Calculations on the band of the Si-O stretch of OH bonded to Hf and Si (one mode per cell) at the reacting site after the step O-H* + HfCl4 → O-HfCl3* + HCl on α-cristobalite SiO2(101) with 4.9 single silanols per nm² (1.6 nm² cell) with DFT-PBEsol (remark: not checked against measurements; the product may have lower forms; less sure, as it couples to atoms that were held) yield an IR intensity per cell with the field normal to the surface of 27 km/mol. Calculations on the band of the Hf-O stretch of OH bonded to two Hf (mixed with the bend of OH bonded to two Hf; one mode per cell) at the reacting site after the step O-H* + O-Hf(OH)3* → (O)2Hf(OH)2* + H2O (earlier: HfCl4 binds at O-H and loses Cl as HCl, then H2O replaces the grafted group's Cl with OH, releasing HCl (three times)) on hydroxylated m-HfO2(-111) (2.3 terminal OH and 2.3 μ-OH per nm²) (computational cell 1.3 nm² in area) with DFT-PBEsol (remark: not checked against measurements; the product may have lower forms) yield an IR intensity per cell with the field normal to the surface of 8.6 km/mol. Calculations on the band of the bend of CH bonded to two C and Ru (mixed with the C-C stretch of CH2 bonded to two C; the 7th highest in wavenumber of 7 such; 3 modes per cell) at the reacting site after the step Ru(chd)(CO)3 → Ru(chd)(CO)2* + CO (chd = 1,3-cyclohexadiene) on α-Al2O3(0001) (hydroxylated, bridging OH: 15.3 nm⁻²) (computational cell 1.4 nm² in area) with rev-vdW-DF2 (remark: not checked against measurements; the product may have lower forms) yield an IR intensity per cell with the field normal to the surface of 7.5 km/mol. Calculations on the band of the wag of AsH2 bonded to Ge (one mode per cell) at the reacting site after the step AsH3(g) + H* → AsH2* + H2(g) (at a surface Ge atom) on hydrogen-terminated Ge(111) surface (computational cell 1.2 nm² in area) with r2SCAN+rVV10 (remark: not checked against measurements; the product may have lower forms) yield an IR intensity per cell with the field normal to the surface of 2.2 km/mol. With r2SCAN+rVV10, we obtain for the band of the N-H stretch of weakly hydrogen-bonded NH bonded to three Al (one mode per cell) at the reacting site before the step N-H* + N-Hf(NH2)3* → (N)2Hf(NH2)2* + NH3 (earlier: HfCl4 binds at N-H and loses Cl as HCl, then NH3 replaces the grafted group's Cl with NH2, releasing HCl (three times)) on AlN(10-10) surface with each top-layer Al capped by one NH2 and each top-layer N by one H (computational cell 0.9 nm² in area) (remark: not checked against measurements) an IR intensity per cell with the field normal to the surface of 11 km/mol. Calculations on the band of the Hf-Cl stretch of Cl bonded to Hf (mixed with the motion of the slab's own bonds; the lower in wavenumber of 2 such; 2 modes per cell) at the reacting site after the step HfCl4 → HfCl3* + Cl* on clean p(2×2)-reconstructed Si(100) surface with asymmetric dimers (computational cell 1.2 nm² in area) with DFT-PBEsol (remark: not checked against measurements; the product may have lower forms; less sure, as it couples to atoms that were held) yield an IR intensity per cell with the field normal to the surface of 1.3 km/mol. Calculations on the band of the rock of CH3 bonded to Si (the highest in wavenumber of 3 such; 3 modes per cell) at the reacting site after the step SiMe3(NMe2) → SiMe3* + NMe2* on Mo(110) with 0.5 ML O in threefold hollows, (2×1) (computational cell 1.1 nm² in area) with DFT-PBEsol (remark: not checked against measurements; the product may have lower forms) yield an IR intensity per cell with the field normal to the surface of 62 km/mol. With rev-vdW-DF2, we obtain for the band of the torsion of NH2 bonded to Hf (mixed with the wag of NH2 bonded to Hf; one mode per cell) at the reacting site before the step N-HfCl(NH2)2* + NH3 → N-Hf(NH2)3* + HCl (earlier: HfCl4 binds at N-H and loses Cl as HCl, then NH3 replaces the grafted group's Cl with NH2, releasing HCl (twice)) on β-Si3N4(0001) functionalized with NH2 at 6.0/nm² and NH at 6.0/nm² (computational cell 1.5 nm² in area) (remark: not checked against measurements; less sure, as it couples to atoms that were held) an IR intensity per cell with the field normal to the surface of 9.2 km/mol.